Simulation summary

Within r2SCAN on HSE06 geometries, the Br_{O} defect in cubic In2O3 (charge +2, spin 1/2, about C1 symmetry, nucleus: In with 5 O at 2.06 to 2.22 Å and 1 Br at 2.97 Å, 5.12 Å from the atom with the most spin) (remark: the isotropic part lacks core polarization) is found to have an isotropic ¹¹⁵In hyperfine coupling a of -52.2 MHz and an axial ¹¹⁵In hyperfine coupling b (A∥ = a + 2b) of 2.17 MHz.